With DLPNO-CCSD(T)/CBS//B3LYP-D4 plus ωB97M-V/SMD solvation with no outer waters, we obtain for the aqueous equilibrium [Hf(OH)2(H2O)6]²⁺ + H4SiO4 ⇌ [Hf(H3SiO4)(OH)(H2O)5]²⁺ + 2 H2O (ligand, in any protonation state: silicate) (remark: not checked against measurements, and ωB97M-V/SMD's mean absolute error on binding constants is 8.1 log units) a log10(Keq) at T = 25 °C of 5.6. With r2SCAN-D4/SMD//B3LYP-D4 with no outer waters, we obtain for [Hf(OH)6]2- + C2H2O4 = [Hf(C2O4)(OH)4]2- + 2 H2O (aqueous) (ligand, in any protonation state: oxalate) (remark: not checked against measurements, and ωB97M-V/SMD's mean absolute error on binding constants is 8.1 log units) a log10(Keq) at T = 25 °C of 26.6. Calculations on the complexation of aqueous [Si(OH)4] by C6H6O to form [Si(C6H5O)(OH)3] with loss of H2O (ligand, in any protonation state: phenolate) with r2SCAN-D4/SMD//B3LYP-D4 with 12 explicit outer waters (remark: not checked against measurements, and ωB97M-V/SMD's mean absolute error on binding constants is 1.8 log units) yield a log10(Keq) at T = 25 °C of -2.7. Calculations on the reaction [Hf(OH)6]²⁻ + H4SiO4 ⇌ [Hf(H3SiO4)(OH)5]²⁻ + H2O in aqueous solution (ligand, in any protonation state: silicate) with ωB97M-V/SMD//B3LYP-D4 with no outer waters (remark: not checked against measurements, and ωB97M-V/SMD's mean absolute error on binding constants is 8.1 log units) yield a log10(Keq) at T = 25 °C of 8.5 and a standard Gibbs free energy change for the reaction at 25 °C of -48.7 kJ/mol. Calculations on the reaction of [HfCl(OH)3(H2O)2] with H⁺ and Cl⁻ in water to give [HfCl2(OH)2(H2O)2] and H2O with PBE0-D3(BJ)/SMD//B3LYP-D4 with no outer waters and a literature proton hydration energy (remark: not checked against measurements, and ωB97M-V/SMD's mean absolute error on binding constants is 8.1 log units) yield a log10(Keq) at T = 25 °C of 9.5. Calculations on the aqueous equilibrium [SnF2(OH)4]²⁻ + HF ⇌ [SnF3(OH)3]²⁻ + H2O with LC-ωPBE-D3(BJ)/SMD//B3LYP-D4 with no outer waters (remark: not checked against measurements, and ωB97M-V/SMD's mean absolute error on binding constants is 8.1 log units) yield a log10(Keq) at T = 25 °C of 10.6. With r2SCAN-D4/SMD//B3LYP-D4 with 12 explicit outer waters, we obtain for the aqueous equilibrium [SiO2(OH)2]²⁻ + C6H6O2 ⇌ [SiO(C6H4O2)(OH)2]²⁻ + H2O (ligand, in any protonation state: catecholate) (remark: not checked against measurements, and ωB97M-V/SMD's mean absolute error on binding constants is 1.8 log units) a log10(Keq) at T = 25 °C of 0.4. Calculations on the reaction [SiO2(OH)2]²⁻ + C6H8O7 ⇌ [Si(C6H5O7)(OH)3]²⁻ + H2O in aqueous solution (ligand, in any protonation state: citrate) with PBE0-D3(BJ)/SMD//B3LYP-D4 with 12 explicit outer waters (remark: not checked against measurements, and ωB97M-V/SMD's mean absolute error on binding constants is 1.8 log units) yield a log10(Keq) at T = 25 °C of 11.9. With PBE0-D3(BJ)/SMD//B3LYP-D4 with 12 explicit outer waters, we obtain for the exchange reaction HF + [SbF4(OH)2]⁻ ⇌ H2O + [SbF5(OH)]⁻ in aq. solution (remark: not checked against measurements, and ωB97M-V/SMD's mean absolute error on binding constants is 1.8 log units) a log10(Keq) at T = 25 °C of -1.0. With r2SCAN-D4/SMD//B3LYP-D4 with no outer waters and a literature proton hydration energy, we obtain for the reaction of [NbOCl(OH)2(H2O)2] with H⁺ and Cl⁻ in water to give [NbOCl2(OH)(H2O)2] and H2O (remark: not checked against measurements, and ωB97M-V/SMD's mean absolute error on binding constants is 8.1 log units) a log10(Keq) at T = 25 °C of 5.5. With PBE0-D3(BJ)/SMD//B3LYP-D4 with no outer waters, we obtain for the aqueous equilibrium [Zr(OH)4(H2O)2] + H3PO4 ⇌ [Zr(HPO4)(OH)2(H2O)3] + H2O (ligand, in any protonation state: phosphate) (remark: not checked against measurements, and ωB97M-V/SMD's mean absolute error on binding constants is 8.1 log units) a log10(Keq) at T = 25 °C of 10.4. Calculations on the aqueous equilibrium [Ti(OH)4(H2O)2] + NO3⁻ + H⁺ ⇌ [TiO(NO3)(OH)(H2O)3] + H2O (ligand, in any protonation state: nitrate) with ωB97M-V/SMD//B3LYP-D4 with 12 explicit outer waters plus a DLPNO-CCSD(T) correction found without them (remark: not checked against measurements, and ωB97M-V/SMD's mean absolute error on binding constants is 1.8 log units) yield a log10(Keq) at T = 25 °C of 12.4. With r2SCAN-D4/SMD//B3LYP-D4 with no outer waters, we obtain for the reaction [WO2F4]²⁻ + HF ⇌ [WOF5(OH)]²⁻ in aqueous solution (remark: not checked against measurements, and ωB97M-V/SMD's mean absolute error on binding constants is 8.1 log units) a log10(Keq) at T = 25 °C of -4.7. Calculations on the aqueous equilibrium [MoO4]²⁻ + HF ⇌ [MoO3F(OH)]²⁻ with ωB97M-V/C-PCM//B3LYP-D4 with no outer waters (remark: not checked against measurements, and ωB97M-V/SMD's mean absolute error on binding constants is 8.1 log units) yield a log10(Keq) at T = 25 °C of 3.9. With r2SCAN-D4/SMD//B3LYP-D4 with 12 explicit outer waters, we obtain for the complexation of aqueous [MoO2(OH)2(H2O)] by C2H6O2 to form [MoO2(C2H5O2)(OH)(H2O)] with loss of H2O (ligand, in any protonation state: ethylene glycol) (remark: not checked against measurements, and ωB97M-V/SMD's mean absolute error on binding constants is 1.8 log units) a log10(Keq) at T = 25 °C of 6.1. Calculations on the aqueous equilibrium [TaO(OH)4(H2O)]⁻ + C3H4O4 ⇌ [TaO(C3H2O4)(OH)2(H2O)]⁻ + 2 H2O (ligand, in any protonation state: malonate) with LC-ωPBE-D3(BJ)/SMD//B3LYP-D4 with no outer waters (remark: not checked against measurements, and ωB97M-V/SMD's mean absolute error on binding constants is 8.1 log units) yield a log10(Keq) at T = 25 °C of 13.2. With ωB97M-V/SMD//B3LYP-D4 with 12 explicit outer waters, we obtain for the aqueous equilibrium [TiOCl3(OH)]²⁻ + Cl⁻ + H⁺ ⇌ [TiOCl4(H2O)]²⁻ (remark: not checked against measurements, and ωB97M-V/SMD's mean absolute error on binding constants is 1.8 log units) a log10(Keq) at T = 25 °C of 1.2 and a standard Gibbs free energy change for the reaction at 25 °C of -6.8 kJ/mol. Calculations on the exchange reaction HF + [CrO2F2(OH)]⁻ ⇌ H2O + [CrO2F3]⁻ in aq. solution with DLPNO-CCSD(T)/CBS//B3LYP-D4 plus ωB97M-V/SMD solvation with no outer waters (remark: not checked against measurements, and ωB97M-V/SMD's mean absolute error on binding constants is 8.1 log units; a large T1 diagnostic) yield a log10(Keq) at T = 25 °C of 4.0. Calculations on the complexation of aqueous [TaO(OH)3(H2O)2] by H2O2 to form [Ta(O2)(OH)3(H2O)2] with loss of H2O (ligand, in any protonation state: peroxide) with PBE0-D3(BJ)/SMD//B3LYP-D4 with 12 explicit outer waters (remark: not checked against measurements, and ωB97M-V/SMD's mean absolute error on binding constants is 1.8 log units) yield a log10(Keq) at T = 25 °C of 3.5. With PBE0-D3(BJ)/SMD//B3LYP-D4 with no outer waters, we obtain for the aqueous equilibrium [RuO(H2O)5]²⁺ + NH3 ⇌ [RuO(NH3)(H2O)4]²⁺ + H2O (remark: not checked against measurements, and ωB97M-V/SMD's mean absolute error on binding constants is 8.1 log units) a log10(Keq) at T = 25 °C of 13.5. Calculations on the ligand exchange [VO2(H2O)4]⁺ + C2H5NO2 → [VO(C2H5NO2)(OH)2(H2O)2]⁺ + H2O in water (ligand, in any protonation state: glycinate) with PBE0-D3(BJ)/SMD//B3LYP-D4 with 12 explicit outer waters (remark: not checked against measurements, and ωB97M-V/SMD's mean absolute error on binding constants is 1.8 log units) yield a log10(Keq) at T = 25 °C of 0.2. With ωB97M-V/C-PCM//B3LYP-D4 with no outer waters, we obtain for the complexation of aqueous [VOF3(H2O)2] by HF to form [VOF3(HF)(H2O)] with loss of H2O (remark: not checked against measurements, and ωB97M-V/SMD's mean absolute error on binding constants is 8.1 log units) a log10(Keq) at T = 25 °C of -3.8. Calculations on the reaction of [TiF(OH)(H2O)4]²⁺ with HF in water to give [TiF2(H2O)4]²⁺ and H2O with DLPNO-CCSD(T)/CBS//B3LYP-D4 plus ωB97M-V/SMD solvation with no outer waters (remark: not checked against measurements, and ωB97M-V/SMD's mean absolute error on binding constants is 8.1 log units) yield a log10(Keq) at T = 25 °C of 0.7. Calculations on the exchange reaction C3H4O4 + [Sb(OH)4]⁻ ⇌ H2O + [Sb(C3H2O4)(OH)2(H2O)]⁻ in aq. solution (ligand, in any protonation state: malonate) with ωB97M-V/SMD//B3LYP-D4 with 12 explicit outer waters (remark: not checked against measurements, and ωB97M-V/SMD's mean absolute error on binding constants is 1.8 log units) yield a log10(Keq) at T = 25 °C of 9.6 and a standard Gibbs free energy change for the reaction at 25 °C of -55.1 kJ/mol.